Simulation summary

Li₂AuBi [F-43m] by r2SCAN with spin-orbit coupling => signed inversion gap at the r2SCAN level (positive if normal, negative if inverted) -2.52 eV
YBiCI2 [P3m1] by r2SCAN with spin-orbit coupling => signed inversion gap at the r2SCAN level (positive if normal, negative if inverted) 0.64 eV
Cd₂TeSe [P-4m2] by r2SCAN with spin-orbit coupling => signed inversion gap at the r2SCAN level (positive if normal, negative if inverted) 0.83 eV
CdPo [F-43m] by r2SCAN with spin-orbit coupling => signed inversion gap at the r2SCAN level (positive if normal, negative if inverted) -0.84 eV
MgAu2SnS4 [I-42m] by r2SCAN with spin-orbit coupling => signed inversion gap at the r2SCAN level (positive if normal, negative if inverted) -0.12 eV
tetradymite-type Bi₂Te₂Se [R-3m] by r2SCAN with spin-orbit coupling => signed inversion gap at the r2SCAN level (positive if normal, negative if inverted) -0.38 eV
SrSn₂Bi₂ [P-3m1] by r2SCAN with spin-orbit coupling => signed inversion gap at the r2SCAN level (positive if normal, negative if inverted) -0.54 eV
PbSn₂ [I4₁/amd] by r2SCAN with spin-orbit coupling => signed inversion gap at the r2SCAN level (positive if normal, negative if inverted) -2.27 eV
LaCdAsO [P4/nmm] by r2SCAN with spin-orbit coupling => signed inversion gap at the r2SCAN level (positive if normal, negative if inverted) 1.49 eV
BaPb₂Bi₂Sb₂ [R-3m] by r2SCAN with spin-orbit coupling => signed inversion gap at the r2SCAN level (positive if normal, negative if inverted) -1.01 eV
KSb₂ [C2/m] by r2SCAN with spin-orbit coupling => signed inversion gap at the r2SCAN level (positive if normal, negative if inverted) 1.26 eV
Li₂ZnSn [F-43m] by r2SCAN with spin-orbit coupling => signed inversion gap at the r2SCAN level (positive if normal, negative if inverted) 1.01 eV
Sb₂SI [R-3m] by r2SCAN with spin-orbit coupling => signed inversion gap at the r2SCAN level (positive if normal, negative if inverted) -0.31 eV
Hg₂SnSe₄ [I-4] by r2SCAN with spin-orbit coupling => signed inversion gap at the r2SCAN level (positive if normal, negative if inverted) 0.58 eV
Ba3Mg4Ge4 [I4/mmm] by r2SCAN with spin-orbit coupling => signed inversion gap at the r2SCAN level (positive if normal, negative if inverted) -0.39 eV
Sb₂TeI [R-3m] by r2SCAN with spin-orbit coupling => signed inversion gap at the r2SCAN level (positive if normal, negative if inverted) -0.24 eV
K₃Tl₃As₂ [P-62m] by r2SCAN with spin-orbit coupling => signed inversion gap at the r2SCAN level (positive if normal, negative if inverted) -0.08 eV